{"compound": "amorphous GeSe2", "system": "reaction Ge-Se + HF → Ge-F + H-Se of one molecule with one Ge-Se bond, at one 2.37 Å bond picked as typical, with the attacked Ge bonded to 4 Se, and the leaving Se to 2 Ge at an angle of 98° to the bond", "method": "PBE0-D3(BJ) on r2SCAN+rVV10 geometries", "remark": "the same calculation in r2SCAN+rVV10 missed its lab check on reaction energies; a learned potential made the glass", "reaction energy relative to the gas-phase molecule and the pristine glass (negative = exothermic) [eV]": 0.25}
{"compound": "α-cristobalite SiO2(101) with 4.9 single silanols per nm²", "system": "band of the Si-O stretch of O bonded to Hf and Si (mixed with the Hf-O stretch of O bonded to Hf and Si; one mode per cell) at the reacting site before the step O-HfBr3* + H2S → O-HfBr2(SH)* + HBr (earlier: HfBr4 binds at O-H and loses Br as HBr), 1.6 nm² cell", "method": "PBEsol", "remark": "not checked against measurements; rough, from few k-points", "per-cell infrared absorption intensity summed over x and y in the surface plane [km/mol]": 250}
{"compound": "InAlP2", "space_group": "P-4m2", "system": "Ca on Al's site", "method": "DD-RSH-CAM", "remark": "a further charge may be stable; this method missed its lab check", "maximum stable charge state, q_max [e]": 0.00, "lowest stable charge state q [e]": -1}
{"compound": "amorphous gallium zinc oxide with an atomic Ga:Zn ratio of 1:1", "system": "Zn atom (bonded to 4 O; 3.74 Å from the defect) at an O vacancy with one H 4.0 Å away (charge -1; as H on metal; the missing O was bonded to 2 Ga and 2 Zn; the metals nearest to the vacant site are Ga at 1.3 Å, Zn at 1.8 Å, Zn at 2.1 Å, Zn at 3.2 Å and Zn at 3.4 Å)", "method": "HSE06 on r2SCAN geometries", "remark": "such values missed their lab check; a learned potential made the glass; metals trap two of the electrons", "⁶⁷Zn C_Q [MHz]": 16.4}
{"compound": "gas-phase silyl group transfer between GeH4 and SiH2Cl2 producing GeH3SiHCl2 and H2", "method": "r2SCAN-D4//ωB97X-D3(BJ)", "remark": "not checked against measurements", "ΔH of reaction at 298 K [kJ mol⁻¹]": -5.1}
{"compound": "homogeneous gas reaction in which SiH2I2 and Al(CH3)2Cl swap ligands to yield SiHClI2 and AlH(CH3)2", "method": "ωB97X-D3(BJ)", "S(TS) − S(separated reactants) at 298 K and 1 bar on the singlet spin surface [J/(mol K)]": -182.2, "ZPE correction to the singlet barrier height measured from the isolated reactants [kJ mol⁻¹]": 5.5}
{"compound": "Si0.5Ge0.5(100), with OH on each dimer's Si and H on its Ge, on alternate sides of the row", "system": "etch step (*Ge)2(*GeH)Si(OH) + H2O(g) → (*Ge)(*GeH)Si(OH)2 + *GeH (H2O breaking the Si-Ge back bond), at the Si that starts bonded to O at 1.66, Ge at 2.38, Ge at 2.39 and Ge at 2.46 Å, whose 2.39 Å bond breaks, 1.22 nm² cell", "method": "RPBE//r2SCAN+rVV10", "remark": "r2SCAN+rVV10 missed its lab check on barriers; one random arrangement of the alloy", "Ea (from the adsorbed state) [eV]": 1.53, "saddle-point energy relative to the separated-reactant asymptote [eV]": 1.33, "back-reaction barrier [eV]": 1.24}
{"compound": "hydroxylated monoclinic ZrO2(-111), with 4.5 bridging OH per nm²", "system": "surface O atom (bonded to H and Zr, and to C of the adsorbate; 0.8 Å above the adsorbate-free surface's top heavy atom) beside intact adsorbed MeCHO, coverage 0.75 per nm²", "method": "PBEsol ΔSCF on r2SCAN+rVV10 geometries", "remark": "its lab check passed, but had no case like this; a bond of the surface opens", "O 1s binding energy (referenced to the vacuum level of the adsorbate-free surface, calibrated to one measured line) [eV]": 537.78, "ΔEB(O 1s) relative to the substrate line [eV]": 2.95}
{"compound": "antipolar Pbca phase of HfO2 with Y substituted on 6.25% of the cation sites and 1.56% of the O sites vacant for charge compensation", "system": "epitaxially strained to the (111) plane of the polar phase at -2% biaxial strain, in its own lowest-energy orientation, single Hf30Y2O63 SQS", "method": "r2SCAN+rVV10", "average volume per cation [Å^3]": 32.59, "average in-plane stress (positive = tensile, negative = compressive) [GPa]": -8.1}
{"compound": "non-crystalline InGaZnO4 formed by cooling at 270 kelvin per picosecond", "system": "metal with the most spin at an O vacancy holding one H (charge 0; with one electron trapped on metals)", "method": "r2SCAN", "remark": "not checked against measurements; a learned potential made the glass; this method's Ga and In couplings were 30 to 70% too small in two measured radicals; the isotropic part lacks core polarization; such forms are almost never the stable ones; some sites may ionize in a larger cell; some sites aren't minima in HSE06; some sites have a separate and much higher structure than the next lower charge's", "a_iso(¹¹⁵In), mean of 15 In sites [MHz]": 5285, "minimum isotropic ¹¹⁵In hyperfine coupling constant among 15 sites where that atom is In [MHz]": 2884, "isotropic ¹¹⁵In HFCC (maximum over 15 sites with In as that atom) [MHz]": 7105, "1σ dispersion of A_iso(¹¹⁵In) among 15 sites where that is In [MHz]": 1358, "A_iso, ¹¹⁵In (mean, 5 sites bonded to 3 O) [MHz]": 5373, "A_iso, ¹¹⁵In (mean, 6 sites bonded to 4 O) [MHz]": 5893}
{"compound": "aqueous oxidation of the Si-H bond of SiH2(NH2)-H (a cluster model of hydrogen-rich nitride or polysilazane) by peracetic acid", "system": "multistep oxidation in 1 M etchant with 3 extra explicit solvent waters", "method": "PBE0-D3(BJ)/SMD//B3LYP-D4", "remark": "this method missed its lab check", "G_rel of the reactant complex (RC) at 25 °C, with the infinitely separated reactants set to zero [kJ mol⁻¹]": 16.1, "ΔG(separated reactants → intermediate adduct) at 25 °C [kJ mol⁻¹]": -21.3, "relative free energy ΔG of transition state 2 (H–O formation with rupture of Si–H and O–O) at 25 °C with the separated reactants taken as zero [kJ mol⁻¹]": 26.9, "ΔGPC relative to isolated reactants (T = 25 °C) [kJ mol⁻¹]": -453.1}
{"compound": "amorphous In-Ga-Zn oxide (In:Ga:Zn = 3:2:1)", "system": "O atom (bonded to 2 In, 1 Ga and 1 Zn at 1.83 to 2.20 Å), defect-free, quenched sample 4", "method": "LAK on r2SCAN geometries", "remark": "such values missed their lab check; a learned potential made the glass", "C_Q(¹⁷O) [MHz]": -2.61}
{"compound": "Ca-site co-substituted CaTiO3 perovskite (1 Bi + 1 Na, 8-f.u. cell)", "system": "0 K clamped monodomain response, lowest-energy atomic arrangement found, zero-stress geometry in Pm, axes apc ≤ bpc ≤ cpc", "method": "PBEsol", "remark": "the same calculation in r2SCAN+rVV10 missed its lab check; the perovskite cell's tilts and polarity may come from its cation order; the cell is polar, so this may be a frozen ferroelectric's response; r2SCAN+rVV10 overestimates undoped CaTiO3's permittivity", "smallest principal component of the static permittivity tensor": 106, "middle eigenvalue of ε_static": 349, "static dielectric constant κ along the highest-permittivity principal axis": 382}
{"compound": "TiO2-terminated tetragonal SrTiO3 (001), originally clean, after adsorbing 14.9 HCl per square nanometre", "system": "1.21 nm^2 surface supercell", "method": "r2SCAN+rVV10", "remark": "a rebuilt layer, which a real surface needn't reach; from a provisional projection", "mean ICOHP of the intact back bonds to Sr, Ti before the modification (surface O bonded to 1 H of the added atoms) [eV]": -1.79, "mean ICOHP of the intact back bonds to Sr, Ti after the modification (surface O bonded to 1 H of the added atoms) [eV]": -1.68}
{"compound": "the aqueous equilibrium [Cd(H3SiO4)(H2O)5]⁺ ⇌ [Cd(H3SiO4)(OH)(H2O)4] + H⁺", "system": "ligand, in any protonation state: silicate", "method": "LC-ωPBE-D3(BJ)/SMD//B3LYP-D4 with no outer waters and a literature proton hydration energy", "remark": "the same calculation in ωB97M-V/SMD missed its lab check; the method's mean absolute error on like measurements is 4.1 log units", "acid dissociation constant (pKa) at 25 °C": 13.0}
{"compound": "antipolar Pbca phase of Hf0.5Zr0.5O2 with Ca substituted on 6.25% of the cation sites and 3.12% of the O sites vacant for charge compensation", "system": "epitaxially strained to the (111) plane of the polar phase at -2% biaxial strain, in its own lowest-energy orientation, single Hf15Zr15Ca2O62 SQS", "method": "r2SCAN+rVV10", "ECN(O)": 3.4, "average bond distance of O to its bonded neighbors [Å]": 2.124}